Calculated properties

We ran r2SCAN+U on Ag₃CoCl₈ (No. 147) and found that its largest atomic moment is 2.70 μB, its magnetisation is 0.00 T and its lead of parallel spins over the best other order is -6 meV per magnetic atom.
When Rb4Fe4O7Cl2 (P-3) is calculated with PBE, the largest atomic moment is 3.16 μB, the magnetisation is 0.00 T and the lead of parallel spins over the best other order is -651 meV per magnetic atom.